Calculated properties

gaseous SiH(CF3), name: hydrido(trifluoromethyl)silicon | ωB97M-V without VV10//ωB97X-D3(BJ) (remark: not checked against measurements) | average static electronic dipole polarizability: 7.04 Å3